Calculations on orthorhombic Mg₅BeNiO₈ [Immm] with MACE-MPA-0+D3(BJ) (machine-learned potential) (remark: doubtful: the cell and its end members may not have kept one structure) yield an energy of mixing from Mg6NiO8 and Be6NiO8 in the Fm-3m structure of 41.60 meV/atom.